Computed values

Formula & Case & Theory & Remark & Result \\
\hline
bare a-InGaZnO$_{4}$ surface & surface Zn atom (bonded to 3 O, and to I of the adsorbate; 0.9 Å below the adsorbate-free surface's top heavy atom; one of 3 alike) beside reacted SiH2I2 (split into H2ISi (on O) and I (on Zn)), coverage 0.86 per nm² & r²SCAN+rVV10 & one small patch, and a learned potential made the glass; other products may be lower & smallest bonded Zn–O distance 1.85 Å; longest Zn–O bond length 1.96 Å; Zn–I bond length to the adsorbate 2.78 Å \\
hydroxylated wurtzite ZnO(0001) (5.6 bridging OH/nm²) & surface Zn atom (bonded to 4 O; 1.3 Å below the adsorbate-free surface's top heavy atom; one of 2 alike) beside reacted acetylacetone (enol) (split into C5H7O2 (on Zn) and H (on O)), coverage 0.92 per nm² & r²SCAN+rVV10 & the slab has an unscreened polarization field; other products may be lower & smallest bonded Zn–O distance 1.94 Å; longest Zn–O bond length 2.09 Å \\